Q: What does r2SCAN+U give for rubidium thallium vanadium fluoride (Rb2TlV2F7) in I4/mmm, no. 139?
A: The E_f is -2.86 eV per atom.

Task: estimate the r²SCAN result for Ag2AsO4 in Fddd, no. 70.
Answer: E_f -0.79 eV per atom

Q: What does r²SCAN give for the La-Au-Ga-Al compound LaAu2GaAl4 in P4/nmm, no. 129?
A: The E_f is -0.67 eV per atom.

Task: estimate the r²SCAN result for barium platinum germanide (Ba2PtGe3) in Fmmm, no. 69.
Answer: E_f -0.81 eV per atom

Q: What does r2SCAN+rVV10 give for strontium calcium antimonide (Sr3Ca2Sb3) in P63/mcm, no. 193?
A: The E_f is -1.20 eV per atom.

Task: estimate the r²SCAN result for the Sr-Au-Ga compound SrAu4Ga4 in P42/nmc, no. 137.
Answer: E_f -0.43 eV per atom

Task: estimate the r2SCAN+rVV10 result for tin selenide (Sn3Se) in Pmm2, no. 25.
Answer: E_f -0.16 eV per atom

Q: What does r2SCAN+rVV10 give for the Sr-Pt compound Sr2Pt in C2/m, no. 12?
A: The E_f is -0.65 eV per atom.